| crystal | symmetry | case | experimental value | theory | remark | result |
|---|---|---|---|---|---|---|
| TlInCl3 | R3 | +1.5% biaxial strain in the (0001) plane | - | hybrid DFT (HSE06) | - | calculated smallest direct gap 3.135 eV |
| NaMg4Sb3 | R-3m | - | - | evGW0@r2SCAN | - | calculated band gap 1.35 eV |
| PbPtO4 | I4_1md | on the lattice of SnPtO4 | - | DFT (r2SCAN) | - | calculated smallest direct gap 1.113 eV |
| Zn2Al3InO8 | R-3m | - | - | DFT (r2SCAN) | - | hole mass (harmonic mean over directions) 1.771 m_e; highest zone-centre vibration of the computed cell 716.4 cm⁻¹; energy of mixing from ZnAl2O4 and ZnIn2O4 in the Fd-3m structure 51.30 meV/atom |
| rhombohedral bismuth | - | +3% uniaxial strain along [1-100], other dimensions held | unstrained Bi (rhombohedral, R-3m): highest zone-centre phonon 90 cm⁻¹ (single crystal, 300 K, Raman scattering) | DFT (LDA) | without LO-TO splitting | top optical phonon 94 cm-1 |
| HfTiSnO6 | P312 | - | - | WC | - | energy of formation -2.73 eV/atom |
| Ni3PdIn8 | Pm-3m | - | - | MACE-MPA-0 (machine-learned potential) | without LO-TO splitting | top optical phonon 168 cm-1 |
| WCu5 | P-62m | - | - | DFT (r2SCAN) | - | density 11.34 g/cm³; mean distance to the nearest neighbour 2.569 Å; lattice constant a 4.461 Å; lattice constant c 4.263 Å; mean distance from the Cu site to its 12 nearest neighbours 2.586 Å |